{"compound": "V2S3", "space_group": "R-3c", "system": "(10-11) facet, film thickness 4.6 Å", "method": "DFT-PBEsol", "γ_surf [J m⁻²]": 0.8}
{"compound": "Y2SiGeO7", "space_group": "P43", "method": "hybrid DFT (HSE06)", "calculated electronic band gap [eV]": 6.3}
{"compound": "Nb2SC MAX phase", "system": "neutral N interstitial defect, supercell size: 32 atoms, reference: pure elements", "method": "rSCAN", "remark": "doubtful: it includes the strain energy of another functional's geometry", "formation energy [eV]": 2.7}
{"compound": "IrCuO4", "space_group": "I4_1md", "method": "MACE-MPA-0 (machine-learned potential)", "lowest zone-centre optic mode frequency (negative when imaginary) [1/cm]": 84.94}
{"compound": "Rb5RhSeO2", "space_group": "P4/mmm", "system": "neutral Se vacancy, 36-atom cell", "method": "DFT (r2SCAN)", "total spin moment per cell [Bohr magnetons]": 8.001, "maximum local spin moment [Bohr magnetons]": 1.394}
{"compound": "β-Y2Si2O7", "system": "Sc substituting for Y, 16.7% Sc doping", "method": "DFT (r2SCAN)", "calculated max. energy gap near EF [eV]": 5.459, "calculated energy gap between occupied and unoccupied states [eV]": 5.459}
{"compound": "TiZn", "space_group": "P4/mmm", "method": "LDA (VWN)", "near-Fermi-level density of states (DOS, window half-width ≈ 0.2 eV) [states/eV per atom]": 1.068, "Fermi-surface average of vF [10⁵ m/s]": 3.060}
{"compound": "LaAuS2", "space_group": "Pc", "system": "As substituting for S (next to 2 Au), 1-in-16 replacement", "method": "hybrid DFT (HSE06)", "remark": "doubtful: the result may have an error that comes from the set-up or the analysis", "maximum local spin moment [Bohr magnetons]": 0.344}
{"compound": "Ca5Pt2", "space_group": "P-1", "method": "hybrid DFT (HSE06)", "near-Fermi-level density of states (DOS, window half-width ≈ 0.4 eV) [states/eV per atom]": 0.442}
{"compound": "MgLaPt4Al2", "space_group": "R-3m", "method": "MS-B86bl", "near-Fermi-level density of states (DOS, window half-width ≈ 0.4 eV) [states/eV per atom]": 0.365}
{"compound": "ScHfPd4Ga2", "space_group": "P-6m2", "system": "neutral O interstitial defect, supercell size: 32 atoms, reference: pure elements", "method": "rev-vdW-DF2", "remark": "doubtful: it includes the strain energy of another functional's geometry", "formation energy [eV]": -3.0}
{"compound": "SrMg2F6", "space_group": "P-31m", "method": "PET-MAD-S 1.6 (machine-learned potential)", "V/N [A^3/atom]": 14}
{"compound": "HfTi4C2N3", "space_group": "I4mm", "system": "(110) facet, film thickness 8.6 Å", "method": "DFT-PBEsol", "near-Fermi-level density of states (DOS, window half-width ≈ 0.2 eV) [states/eV per atom]": 0.312}
{"compound": "Ti3V3C5N", "space_group": "P4/mmm", "method": "r²SCAN+D3(BJ)-ATM", "near-Fermi-level density of states (DOS, window half-width ≈ 0.4 eV) [states/eV per atom]": 0.448, "spin polarization near the Fermi level [%]": 13.72, "maximum local spin moment [Bohr magnetons]": 0.663}
{"compound": "Ba5La3S8", "space_group": "R-3m", "method": "DFT-PBEsol", "near-Fermi-level density of states (DOS, window half-width ≈ 0.4 eV) [states/eV per atom]": 0.337}
{"compound": "Ti3In", "space_group": "Pm-3m", "system": "(111) facet, film thickness 11.9 Å", "method": "hybrid DFT (HSE06)", "work function Φ [eV]": 4.3}